[SevenNet-0 (machine-learned potential)] AlInO3 (R32, No. 155), [1-100] axis strained by +3%, remaining dimensions unchanged: elastic strain energy = 8.685 meV/atom, σ (uniaxial, tension positive) = 8.277 GPa
[PET-OMAD-S (machine-learned potential)] BaSrHf2O6 (I-42m), -2% biaxial strain in the (110) plane: elastic strain energy = 13.48 meV/atom, mean in-plane stress σ∥ (positive = tensile) = -8.056 GPa
[MACE-MPA-0 (machine-learned potential)] NaGa4 (I4/mmm), -1.2% biaxial strain in the (001) plane: elastic strain energy = 0.917 meV/atom, mean in-plane stress σ∥ (positive = tensile) = -0.589 GPa
[PET-OMat-S (machine-learned potential)] ScBi2FeO6 (R3), +1.2% biaxial strain in the (0001) plane: elastic strain energy = 3.288 meV/atom, mean in-plane stress σ∥ (positive = tensile) = 3.171 GPa
[DFT-LDA] Ga8As7P (P3m1), -1.6% biaxial strain in the (0001) plane: elastic strain energy = 6.798 meV/atom, mean in-plane stress σ∥ (positive = tensile) = -3.090 GPa
[DFT (PBEsol)] Ti2Sc2O7 (C2/m, No. 12), uniaxially strained by -0.75% along [100]: elastic strain energy = 0.437 meV/atom, σ (uniaxial, tension positive) = -1.357 GPa
[PET-OMat-S (machine-learned potential)] AlB2-type NbB2 (P6/mmm, No. 191), [1-100] axis strained by +1.5%, remaining dimensions unchanged: elastic strain energy = 3.433 meV/atom, σ (uniaxial, tension positive) = 7.868 GPa
[PET-OMat-S (machine-learned potential)] Ge3Si3N8 (C2, No. 5), +2% isotropic strain within the (010) plane: elastic strain energy = 8.656 meV/atom, mean in-plane stress σ∥ (positive = tensile) = 6.397 GPa
[PET-MAD-S 1.6 (machine-learned potential)] PtMgSr3O6 (R-3c, No. 167), uniaxially strained by -0.8% along [1-100]: elastic strain energy = 0.461 meV/atom, σ (uniaxial, tension positive) = -1.341 GPa
[PET-OMat-S (machine-learned potential)] MoW3O12 (P4mm, No. 99), -1% isotropic strain within the (001) plane: elastic strain energy = 4.023 meV/atom, mean in-plane stress σ∥ (positive = tensile) = -4.509 GPa
[Tersoff (force field)] Si7C (P-43m), -3% biaxial strain in the (001) plane: elastic strain energy = 17.93 meV/atom, mean in-plane stress σ∥ (positive = tensile) = -5.750 GPa
[DFT (PBE)] NaBaZrBiO6 (F-43m), -2.4% biaxial strain in the (001) plane: elastic strain energy = 17.96 meV/atom, mean in-plane stress σ∥ (positive = tensile) = -8.382 GPa
[PBE+D3(BJ)] Hf2SSe3 (P3m1, No. 156), uniaxially strained by -1.2% along [11-20]: elastic strain energy = 1.350 meV/atom, σ (uniaxial, tension positive) = -1.491 GPa
[PET-MAD-S 1.6 (machine-learned potential)] Ti2HfN3 (I4/mmm, No. 139), +0.75% isotropic strain within the (001) plane: elastic strain energy = 2.146 meV/atom, mean in-plane stress σ∥ (positive = tensile) = 4.328 GPa
[Stillinger-Weber (force field)] Hg2SSe (P-4m2), +0.5% uniaxial strain along [001]: elastic strain energy = 0.091 meV/atom, σ (uniaxial, tension positive) = 0.220 GPa
[PET-OMat-S (machine-learned potential)] PdCo4Fe5 (P4/mmm, No. 123), +1% equibiaxial strain in (001), other strain components zero: elastic strain energy = 2.624 meV/atom, mean in-plane stress σ∥ (positive = tensile) = 3.431 GPa
[PBE+D3(BJ)] Si6GeSn5 (Cm, No. 8), under +4.5% shear between [010] and [001]: elastic strain energy = 3.567 meV/atom, τ = 0.910 GPa
[MACE-MPA-0 (machine-learned potential)] CoIrRu2 (P3m1, No. 156), +1% isotropic strain within the (0001) plane: elastic strain energy = 5.602 meV/atom, mean in-plane stress σ∥ (positive = tensile) = 6.523 GPa
[DFT (PBE)] Hf3SiO8 (Immm, No. 71), uniaxially strained by +0.8% along [010]: elastic strain energy = 0.840 meV/atom, σ (uniaxial, tension positive) = 3.236 GPa
[DFT-LDA] sphalerite ZnTe, -2% isotropic strain within the (110) plane: elastic strain energy = 7.422 meV/atom, mean in-plane stress σ∥ (positive = tensile) = -2.176 GPa
[PET-OMAD-S (machine-learned potential)] NiHI (P63/mmc, No. 194), uniaxially strained by -1.5% along [0001]: elastic strain energy = 1.726 meV/atom, σ (uniaxial, tension positive) = -2.217 GPa
[PET-OMat-S (machine-learned potential)] Co6NbTi (P4/mmm, No. 123), -0.75% isotropic strain within the (001) plane: elastic strain energy = 1.107 meV/atom, mean in-plane stress σ∥ (positive = tensile) = -2.047 GPa
[PET-MAD-S 1.6 (machine-learned potential)] NbMoTe4, sheet, +1% biaxial strain in its plane: elastic strain energy = 1.839 meV/atom, average in-plane stress (tensile positive) = 0.755 N/m
[rigid-ion Morse (force field)] CrFeO3 (R3c), +2% biaxial strain in the (0001) plane: elastic strain energy = 9.439 meV/atom, mean in-plane stress σ∥ (positive = tensile) = 7.708 GPa
[PW91] GeSi2 (P3m1), -3% uniaxial strain along [0001]: elastic strain energy = 9.859 meV/atom, σ (uniaxial, tension positive) = -4.842 GPa
[DFT (PBEsol)] AlIn2As2Sb (P3m1, No. 156), -0.8% isotropic strain within the (0001) plane: elastic strain energy = 1.285 meV/atom, mean in-plane stress σ∥ (positive = tensile) = -0.902 GPa
[MACE-MPA-0 (machine-learned potential)] Sn2CdMgO6 (Pmn21, No. 31), +1.5% equibiaxial strain in (001), other strain components zero: elastic strain energy = 5.944 meV/atom, mean in-plane stress σ∥ (positive = tensile) = 5.085 GPa
[PET-OMAD-S+D3(BJ) (machine-learned potential)] alpha-PbO2 (Pbcn, No. 60), -1% isotropic strain within the (100) plane: elastic strain energy = 0.762 meV/atom, mean in-plane stress σ∥ (positive = tensile) = -0.908 GPa
[PET-OMAD-S (machine-learned potential)] W4TaGeSi9 (I4mm, No. 107), +0.5% isotropic strain within the (001) plane: elastic strain energy = 0.934 meV/atom, mean in-plane stress σ∥ (positive = tensile) = 2.157 GPa
[PET-OMat-S (machine-learned potential)] laurite (RuS2), +1.5% equibiaxial strain in (001), other strain components zero: elastic strain energy = 9.126 meV/atom, mean in-plane stress σ∥ (positive = tensile) = 6.296 GPa
[MACE-MPA-0+D3(BJ) (machine-learned potential)] SnVS4 (P3m1, No. 156), -2.25% equibiaxial strain in (0001), other strain components zero: elastic strain energy = 10.91 meV/atom, mean in-plane stress σ∥ (positive = tensile) = -4.206 GPa
[MACE-MPA-0+D3(BJ) (machine-learned potential)] brownmillerite In2Ba2O5, uniaxially strained by +0.5% along [001]: elastic strain energy = 0.154 meV/atom, σ (uniaxial, tension positive) = 0.565 GPa